First-principles data

When BiGaO₃ (P2₁/c, no. 14) is calculated with DFT-r2SCAN, the nearest neighbours (Ga–O) is 1.88 Å and the nearest neighbours (Bi–O) is 2.16 Å.

When LaAuS (R-3m, no. 166) is calculated with r²SCAN+rVV10, the nearest neighbours (Au–Au) is 2.72 Å and the nearest neighbours (La–S) is 2.84 Å.

When Cu12GaAl3 (P4/mmm) is calculated with DFT-r2SCAN, the nearest neighbours (Cu–Al) is 2.57 Å, the nearest neighbours (Cu–Cu) is 2.57 Å and the nearest neighbours (Cu–Ga) is 2.58 Å.

We ran DFT-r2SCAN on CaPdSi (P21/c) and found that its nearest neighbours (Pd–Si) is 2.41 Å and its nearest neighbours (Ca–Pd) is 2.92 Å.

When Co₁₀GaB₃ (Fm-3m, no. 225) is calculated with DFT-r2SCAN, the nearest neighbours (Co–B) is 2.02 Å and the nearest neighbours (Co–Ga) is 2.36 Å.

We ran DFT-r2SCAN on La₂MgZn₄Ge₃ (P-4m2, no. 115) and found that its nearest neighbours (Zn–Ge) is 2.47 Å, its nearest neighbours (Mg–Zn) is 2.63 Å and its nearest neighbours (La–Ge) is 3.26 Å.

We ran DFT-r2SCAN on Ca2WN3 (P-1) and found that its nearest neighbours (W–N) is 1.82 Å and its nearest neighbours (Ca–N) is 2.35 Å.

We ran r²SCAN+rVV10 on RbCu₂AuS₂ (C2/m, no. 12) and found that its nearest neighbours (Cu–S) is 2.16 Å, its nearest neighbours (Au–S) is 2.36 Å and its nearest neighbours (Rb–S) is 3.38 Å.

We ran r²SCAN+U on Na₂TlCeBr₆ (R3, no. 146) and found that its nearest neighbours (Na–Br) is 2.92 Å, its nearest neighbours (Ce–Br) is 2.93 Å and its nearest neighbours (Tl–Br) is 3.24 Å.

We ran DFT-r2SCAN on Y₂AgIn₃ (Fmmm, no. 69) and found that its nearest neighbours (Ag–In) is 2.74 Å and its nearest neighbours (Y–In) is 3.30 Å.

We ran DFT-r2SCAN on Ba₃Ag₄In₇ (C2/m, no. 12) and found that its nearest neighbours (Ag–In) is 2.83 Å and its nearest neighbours (Ba–Ag) is 3.43 Å.

We ran DFT-r2SCAN on Ag₃Ga₂Al (Pmmn, no. 59) and found that its nearest neighbours (Ag–Al) is 2.76 Å and its nearest neighbours (Ag–Ga) is 2.76 Å.

We ran r²SCAN+U on ZnNi₉O₁₀ (P-1, no. 2) and found that its nearest neighbours (Ni–O) is 2.08 Å and its nearest neighbours (Zn–O) is 2.11 Å.

We ran DFT-r2SCAN on Y₆UO₁₂ (R-3, no. 148) and found that its nearest neighbours (U–O) is 2.08 Å and its nearest neighbours (Y–O) is 2.21 Å.

When CsRb2Au3Sb2 (R-3m) is calculated with r²SCAN+rVV10, the nearest neighbours (Au–Sb) is 2.66 Å, the nearest neighbours (Rb–Rb) is 3.51 Å and the nearest neighbours (Cs–Au) is 4.10 Å.

When HfAuGa2 (P4/mmm) is calculated with DFT-r2SCAN, the nearest neighbours (Au–Ga) is 2.87 Å and the nearest neighbours (Hf–Ga) is 2.87 Å.

We ran DFT-r2SCAN on SrLaZn₂Si₂ (P-3m1, no. 164) and found that its nearest neighbours (Zn–Si) is 2.44 Å, its nearest neighbours (La–Zn) is 3.23 Å and its nearest neighbours (Sr–Si) is 3.37 Å.

We ran DFT-r2SCAN on Ti8Nb6Al (R-3) and found that its nearest neighbours (Nb–Nb) is 2.66 Å, its nearest neighbours (Ti–Ti) is 2.67 Å, its nearest neighbours (Ti–Nb) is 2.72 Å and its nearest neighbours (Ti–Al) is 2.78 Å.

When CaCuRhO₄ (Imma, no. 74) is calculated with DFT-r2SCAN, the nearest neighbours (Cu–O) is 1.94 Å, the nearest neighbours (Rh–O) is 1.99 Å and the nearest neighbours (Ca–O) is 2.18 Å.

We ran DFT-r2SCAN on Ti₂V₃Co (R-3m, no. 166) and found that its nearest neighbours (V–Co) is 2.44 Å and its nearest neighbours (Ti–V) is 2.85 Å.

We ran DFT-r2SCAN on La₃RhGa₃ (C2/m, no. 12) and found that its nearest neighbours (Rh–Ga) is 2.55 Å, its nearest neighbours (Ga–Ga) is 2.61 Å, its nearest neighbours (La–Rh) is 3.07 Å and its nearest neighbours (La–Ga) is 3.16 Å.

When LiCa₂CuN₂ (P4₂/mnm, no. 136) is calculated with DFT-r2SCAN, the nearest neighbours (Cu–N) is 1.84 Å, the nearest neighbours (Li–N) is 1.88 Å and the nearest neighbours (Ca–N) is 2.49 Å.

We ran r²SCAN+rVV10 on Rb3TlNp2Te6 (C2/m) and found that its nearest neighbours (Np–Te) is 3.10 Å, its nearest neighbours (Tl–Te) is 3.32 Å and its nearest neighbours (Rb–Te) is 3.52 Å.

We ran r²SCAN+rVV10 on Tl₃Sm₂DyS₆ (C2/m, no. 12) and found that its nearest neighbours (Dy–S) is 2.75 Å, its nearest neighbours (Sm–S) is 2.80 Å and its nearest neighbours (Tl–S) is 3.21 Å.